- Ba₂GeMg₂Pb (Imma): optB88-vdW density of electronic states g(E) within roughly 0.4 eV on either side of the Fermi level 0.195 states/eV per atom, BaMgPb–BaMgGe mixing energy (P4/nmm endmembers as reference) 16.23 meV atom⁻¹
- Al₃Cu₂ (P3̄m1), Rh_{Cu}, 1 in 18: M06-SX density of electronic states g(E) within roughly 0.4 eV on either side of the Fermi level 0.173 states/eV per atom
- AsRh₄Sn₃ (Pm), Pt_{Rh} (next to 1 As, 2 Rh and 5 Sn), 1 in 16: AM05 density of electronic states g(E) within roughly 0.4 eV on either side of the Fermi level 0.414 states/eV per atom
- SrCoSeO6 (P312), neutral O vacancy, 27-atom cell: DFT (PBEsol) density of electronic states g(E) within roughly 0.4 eV on either side of the Fermi level 0.384 states/eV per atom, spin polarisation in the vicinity of the Fermi level -46.50 %, net spin magnetisation per cell 3 μB, largest local spin magnetic moment μ_spin 1.539 μB
- Ba₂HfMoO₆ (Fm3̄m), neutral V_{Hf}, 40-atom cell: DFT (r2SCAN) (remark: doubtful) density of electronic states g(E) within roughly 0.4 eV on either side of the Fermi level 0.130 states/eV per atom, spin polarisation in the vicinity of the Fermi level 79.75 %, net spin magnetisation per cell 3.999 μB, largest local spin magnetic moment μ_spin 0.884 μB
- Ge₄HfNb₄Ti₂Zr (Amm2): DFT (PBEsol) density of electronic states g(E) within roughly 0.4 eV on either side of the Fermi level 0.551 states/eV per atom, HfTiNb₂Ge₂–ZrTiNb₂Ge₂ mixing energy (I4mm endmembers as reference) 0.158 meV atom⁻¹
- Nb3Ru5B2 (P4/mbm): hybrid DFT (HSE06) density of electronic states g(E) within roughly 0.4 eV on either side of the Fermi level 0.145 states/eV per atom
- AuIn₂La₃MgPt₂ (Amm2), Hg_{In}, 1 in 8: DFT (PBEsol) density of electronic states g(E) within roughly 0.4 eV on either side of the Fermi level 0.640 states/eV per atom
- FeGa₄ (Im3̄m): MS-B86bl density of electronic states g(E) within roughly 0.4 eV on either side of the Fermi level 0.394 states/eV per atom, spin polarisation in the vicinity of the Fermi level 39.14 %, largest local spin magnetic moment μ_spin 1.582 μB
- WSi2 (Cmcm): DFT (r2SCAN) density of electronic states g(E) within roughly 0.4 eV on either side of the Fermi level 0.328 states/eV per atom
- 1T-titanium diselenide: r2SCAN+D3(BJ)-ATM density of electronic states g(E) within roughly 0.4 eV on either side of the Fermi level 0.287 states/eV per atom
- Ir₃RhY₂ (R3̄m): DFT (PBEsol) density of electronic states g(E) within roughly 0.4 eV on either side of the Fermi level 0.740 states/eV per atom
- Ba₃Nb₄O₁₂ (Im3̄m), neutral Ba_{Nb}, 38-atom cell: DFT (r2SCAN) density of electronic states g(E) within roughly 0.4 eV on either side of the Fermi level 0.080 states/eV per atom
- YMnAlS4 (Imma), neutral Y vacancy, 28-atom cell: DFT (r2SCAN) (remark: not the ground state) density of electronic states g(E) within roughly 0.4 eV on either side of the Fermi level 0.222 states/eV per atom, spin polarisation in the vicinity of the Fermi level 97.80 %, net spin magnetisation per cell 17 μB, largest local spin magnetic moment μ_spin 4.056 μB
- gamma-vanadium dihydride: hybrid DFT (HSE06) density of electronic states g(E) within roughly 0.4 eV on either side of the Fermi level 0.394 states/eV per atom
- BiMgPt₆ (P4/mmm): HSEsol density of electronic states g(E) within roughly 0.4 eV on either side of the Fermi level 0.415 states/eV per atom
- Mg5Zn3 (P63/mcm), Au substituting for Mg (8-fold site), 1 in 20: hybrid DFT (HSE06) density of electronic states g(E) within roughly 0.4 eV on either side of the Fermi level 0.281 states/eV per atom
- BaCu₂Sr₃ (C2/m): vdW-DF2 density of electronic states g(E) within roughly 0.4 eV on either side of the Fermi level 0.904 states/eV per atom
- Ru2B3 (P63/mmc), N substituting for B (6-fold site), 1 in 24: DFT (PBEsol) density of electronic states g(E) within roughly 0.4 eV on either side of the Fermi level 0.290 states/eV per atom
- MoReS₈W₂ (Imm2), neutral Moᵢ, 24-atom cell: rVV10 (remark: doubtful: the cells may differ in a second way, such as a distortion that only some of them made, so their differences needn't come from the stated change) density of electronic states g(E) within roughly 0.4 eV on either side of the Fermi level 0.339 states/eV per atom
- Pd₁₂W (Im3̄): r2SCAN+SOC density of electronic states g(E) within roughly 0.4 eV on either side of the Fermi level 1.053 states/eV per atom
- ZrPt2Ag (I4/mmm), Ir substituting for Pt, 1 in 16: DFT (r2SCAN) density of electronic states g(E) within roughly 0.4 eV on either side of the Fermi level 0.355 states/eV per atom
- Al₂BaPt (R3m), neutral V_{Al} (site 1 of 2), 32-atom cell: r2SCAN+SOC density of electronic states g(E) within roughly 0.4 eV on either side of the Fermi level 0.616 states/eV per atom
- TiTaNb2Co12 (R3m): DFT (PBEsol) density of electronic states g(E) within roughly 0.4 eV on either side of the Fermi level 1.167 states/eV per atom